At the DD-PBE0 on HSE06 geometries level, the strontium-strontium pair (Sr_Hf–Sr_Hf) in HfO2 [Pca21] (charge 0, spin 1, about C1 symmetry, nucleus: O with 1 O at 2.07 Å and 4 Hf at 2.16 to 2.27 Å, 2.07 Å from the atom with the most spin) (remark: the electron may be partly the host's own) shows a ¹⁷O A_iso of -37.8 MHz, an A_dip(¹⁷O) (A∥ = A_iso + 2A_dip) of -28.1 MHz, an electric quadrupole interaction constant eQV_zz/h of O-17 of -5.48 MHz and a net spin within the atom's Voronoi cell of 0.342 electrons.